Computed values

Crystal  Symmetry  Theory  n(Y 4d) per atom summed over filled states  Mean energy of the filled yttrium 4d states measured from the Fermi level [eV]  n(Rh 4d) per atom summed over filled states  Mean energy of the filled rhodium 4d states measured from the Fermi level [eV]  n(Se 4p) per atom summed over filled states  Mean energy of the filled selenium 4p states measured from the Fermi level [eV]
Y2RhSe  Cmcm  r2SCAN meta-GGA  2.0  -2.88  8.4  -2.40  4.7  -4.72